Simulation summary

According to r²SCAN, cubic Sc-Nb-Ru compound ScNbRu$_{2}$ (Fm-3m) has a V/N of 15.9 A^3/atom.
At the r²SCAN level, SrPr4Sn15 (P4/mmm) shows a V/N of 27.5 A^3/atom.
According to r²SCAN, a lanarkite-type Pb$_{2}$MoO$_{5}$(11-1) slab has an E$_{surf}$ of 0.25 J/m².
At the r2SCAN+rVV10 level, orthorhombic Au$_{2}$GeSe$_{2}$S (Cmc2$_{1}$) shows an E$_{form}$ of -0.03 eV per atom.
According to r²SCAN, orthorhombic Mg-Pt compound Mg$_{6}$Pt (Cmcm) has a V/N of 20.4 A^3/atom.
At the r²SCAN level, orthorhombic BaLaCuS$_{3}$ (barium lanthanum copper sulfide) (Pnma) shows an E$_{form}$ of the lowest-energy stoichiometric antisite pair of 0.60 eV.
At the r2SCANh level, ScAl31C16Se8S8 (P1) shows a V/N of 15.9 A^3/atom.
At the r2SCAN+U (on a learned potential's structures, which DFT didn't relax again where its forces were small, with any size correction from that potential's own relaxations) level, pseudobrookite CoTi$_{2}$O$_{5}$ shows a 3D O vacancy migration barrier of 1.47 eV.
According to r²SCAN, orthorhombic Li-La-Al compound LiLaAl (Imma) has a compression modulus of 41 GPa.
According to the study of a defect (r2SCAN+rVV10, against HSE06's band edges), a substitutional selenium impurity at the bromine site (Se$_{\mathrm{Br}}$) in monoclinic SnBr$_{4}$ (tin bromide) (P2$_{1}$/c) has a ΔE$_{f}$ of the defect at midgap under optimal growth conditions for its formation of 1.25 eV.
At the r2SCAN+rVV10 level, hexagonal La$_{5}$Ge$_{3}$N (P6$_{3}$/mcm) shows a V/N of 26.3 A^3/atom.
At the r²SCAN level, orthorhombic SrGaGe$_{2}$ (strontium gallium germanide) (Cmcm) shows a V/N of 23.5 A^3/atom.
According to r²SCAN, a tetragonal Lu-Ag-Sn compound Lu$_{2}$Ag$_{2}$Sn(210) slab (P4/mbm) has an E$_{surf}$ of 1.11 J/m².
According to r²SCAN, tetragonal Sc-Ru-Al compound ScRuAl (P4/nmm) has a shear elastic modulus of 78 GPa and a modulus of elasticity in tension of 191 GPa.
At the r2SCAN+U+rVV10 level, rhombohedral InCr(BO$_{3}$)$_{2}$ (R-3) shows a volumetric mass density of 4.98 g/cm3 and an energy above the convex hull of competing phases of -1 meV per atom.
According to RPBE, a (100)-oriented surface of cubic Sc$_{3}$GaC (scandium gallium carbide) (Pm-3m) has a DFT-RPBE adsorption energy E$_{ads}$ of N of -2.63 eV.